Calculated properties

When IrAl3 [#194] is calculated with rSCAN, the density of states within about 0.4 eV of the Fermi energy is 0.196 states/eV per atom.
When Sn substituting for Al in AlB2 [P6/mmm] (1 in 8) is calculated with r2SCAN, the density of states within about 0.4 eV of the Fermi energy is 0.136 states/eV per atom.
We ran r2SCAN+rVV10 on a molybdenum substitutional on zirconium in ordered Zr0.5Ti0.5Te2 [#10] (1 of 4 replaced) and found that its density of states within about 0.4 eV of the Fermi energy is 0.341 states/eV per atom, its spin polarisation near the Fermi level is 11.44 %, its total spin moment m_s of the cell is 2.729 μB and its largest single-site spin moment (m_max) is 1.987 μB.
We ran MS-PBEl on a nitrogen substitutional on carbon in WC-type molybdenum monocarbide (1 of 18 replaced) and found that its density of states within about 0.4 eV of the Fermi energy is 0.194 states/eV per atom.
We ran HSE12s on MnRuRh2Ga2 [Cm] and found that its density of states within about 0.4 eV of the Fermi energy is 0.326 states/eV per atom, its spin polarisation near the Fermi level is 29.04 % and its largest single-site spin moment (m_max) is 4.337 μB.
We ran LDA on a mercury substitutional on aluminum (site 2 of 6) in CoNi3Cu2Al6 [#99] (doped with 16.7% mercury) and found that its density of states within about 0.4 eV of the Fermi energy is 0.387 states/eV per atom, its spin polarisation near the Fermi level is 0.60 %, its total spin moment m_s of the cell is 0.102 μB and its largest single-site spin moment (m_max) is 0.103 μB.
When an antimony substitutional on silicon in LaCu6Si2 [#123] (doped with 12.5% antimony) is calculated with r2SCAN+SOC, the density of states within about 0.4 eV of the Fermi energy is 0.353 states/eV per atom.
When Mn2FeAs [#216] is calculated with r2SCAN, the density of states within about 0.4 eV of the Fermi energy is 0.645 states/eV per atom, the spin polarisation near the Fermi level is -11.95 % and the largest single-site spin moment (m_max) is 3.532 μB.
When an antimony substitutional on molybdenum (site 2 of 2) in WTiMo2S8 [#25] (1 of 4 replaced) is calculated with r2SCAN+D3(BJ)-ATM, the density of states within about 0.4 eV of the Fermi energy is 0.251 states/eV per atom.
We ran r2SCAN on a palladium substitutional on platinum (site 1 of 2) in D022 VPt3 (1 of 24 replaced) and found that its density of states within about 0.4 eV of the Fermi energy is 0.844 states/eV per atom, its spin polarisation near the Fermi level is 36.68 %, its total spin moment m_s of the cell is 8.209 μB and its largest single-site spin moment (m_max) is 1.364 μB.
We ran AM05 on TiRuAl5 [#123] and found that its density of states within about 0.4 eV of the Fermi energy is 0.443 states/eV per atom.
When ordered Ge1.5Si1.5C [#25] is calculated with PBEsol+D3, the density of states within about 0.4 eV of the Fermi energy is 0.074 states/eV per atom.
When a gallium substitutional on copper (site 1 of 2) in Cu3Al [#59] (1 of 24 replaced) is calculated with MGGAC, the density of states within about 0.4 eV of the Fermi energy is 0.289 states/eV per atom.
We ran HSE06 on a silver substitutional on palladium in La2Pd2In [#127] (1 of 12 replaced) and found that its density of states within about 0.4 eV of the Fermi energy is 0.538 states/eV per atom.
We ran rVV10 on neutral interstitial bismuth in Zr6BiSb [#200] (supercell size: 32 atoms) and found that its density of states within about 0.4 eV of the Fermi energy is 1.079 states/eV per atom.
When Ru substituting for Pt in 1T-PtSe2 [P-3m1] (1 in 9) is calculated with r2SCAN, the density of states within about 0.4 eV of the Fermi energy is 0.281 states/eV per atom.
When ordered Hf2In0.5Ga0.5N [#187] is calculated with r2SCAN+SOC, the density of states within about 0.4 eV of the Fermi energy is 0.317 states/eV per atom.
We ran LDA on a neutral missing copper atom (4-fold site) in Ca2LaCu4Si4 [#71] (supercell size: 33 atoms) and found that its density of states within about 0.4 eV of the Fermi energy is 0.467 states/eV per atom.
We ran HSE06 on W substituting for Ge in Hf2Ge [I4/mcm] (1 in 8) and found that its density of states within about 0.4 eV of the Fermi energy is 0.507 states/eV per atom.
When ordered Mo0.5W0.5Pt3Cu2 [#139] is calculated with r2SCAN, the density of states within about 0.4 eV of the Fermi energy is 0.599 states/eV per atom and the energy relative to the composition-weighted average of MoPt3Cu2 and WPt3Cu2 in their P4/mmm forms is -1.899 meV atom⁻¹.
When a nitrogen substitutional on sulfur (site 4 of 4) in ordered In1.5Ga0.5S2Te [#8] (1 of 12 replaced) is calculated with r2SCAN+SOC, the density of states within about 0.4 eV of the Fermi energy is 0.140 states/eV per atom.
When Al substituting for Ga in Zr4ZnGa [I422] (1 in 4) is calculated with OFR2, the density of states within about 0.4 eV of the Fermi energy is 0.990 states/eV per atom.
We ran vdW-DF-cx on O substituting for S (site 4 of 4) in Sc5S7 [C2/m] (1 in 21) and found that its density of states within about 0.4 eV of the Fermi energy is 0.250 states/eV per atom.
We ran HSE06 on an arsenic substitutional on silicon (9-fold site) in Y3Pt2Si3 [#63] (1 of 18 replaced) and found that its density of states within about 0.4 eV of the Fermi energy is 0.250 states/eV per atom.
When a strontium substitutional on yttrium (next to 12 Y) in CaY3 [#187] (1 of 27 replaced) is calculated with HISS, the density of states within about 0.4 eV of the Fermi energy is 1.325 states/eV per atom.
When Sr3Mg2In9 [#12] is calculated with HSE06, the density of states within about 0.4 eV of the Fermi energy is 0.342 states/eV per atom.
We ran r2SCAN-L on Ti4Rh2Pt2CuAg3Al4 [#121] and found that its density of states within about 0.4 eV of the Fermi energy is 0.589 states/eV per atom.
We ran HSE12 on a chromium substitutional on niobium in TiNb2Mo3 [#123] (1 of 8 replaced) and found that its density of states within about 0.4 eV of the Fermi energy is 0.809 states/eV per atom.
When Ru3Rh2CoAl6 [#71] is calculated with HSE06, the density of states within about 0.4 eV of the Fermi energy is 0.220 states/eV per atom.
When a phosphorus substitutional on nitrogen in Ta2CN [#164] (1 of 8 replaced) is calculated with MGGAC, the density of states within about 0.4 eV of the Fermi energy is 0.401 states/eV per atom.
We ran HSE06 on neutral interstitial strontium in ordered Ba0.5Sr0.125Ca0.375 [#123] (supercell size: 32 atoms) and found that its density of states within about 0.4 eV of the Fermi energy is 1.268 states/eV per atom.
We ran HSE06 on Nb10Mo [#12] and found that its density of states within about 0.4 eV of the Fermi energy is 1.124 states/eV per atom.